Crystal	System	Theory	Remark	Result
low-density amorphous InGaZnO4 (5.24 g/cm³)	O atom (bonded to 1 In and 2 Zn; 2.97 Å from the defect) at an O vacancy holding one H (charge -1; as H on metal; the missing O was bonded to 2 Ga and 1 Zn; nearest metals Ga at 1.8 Å, Zn at 2.0 Å, Ga at 2.8 Å, Zn at 3.1 Å and Zn at 3.6 Å)	r²SCAN	not checked against measurements; a learned potential made the glass; it may ionize in a larger cell; metals trap two of the electrons, and in HSE06 such forms are almost never as stable as charge +1; without the cell's charged background, about 0.2 eV higher per unit of positive charge; with the core hole its sign may differ	initial-state oxygen 1s core-electron binding energy minus its mean value in the film without defects -0.02 eV; initial-state O 1s core-level binding energy shift relative to the same atom in the defect-free structure 0.01 eV
amorphous Al2O3 with 7.2 OH per nm²	reaction Mo(CO)6 → Mo(CO)5* + CO at a full inhibitor layer of hexafluoroacetylacetone (enol) (bound by Hhfac + OH* → C5HO2F6* + H2O; 2.7 per nm²), 1.11 nm² cell, gas at 10 Pa	transition-state theory on r²SCAN+rVV10	not checked against measurements; from a constrained structure, not a true saddle; one patch of a glass that a learned potential made; the slab has a lower form; with estimated vibrations	log10(A / s⁻¹) for the reaction from the adsorbed state at 250 °C 12.3; log10[k(250 °C)/s⁻¹] for the adsorbed precursor state reacting -54.8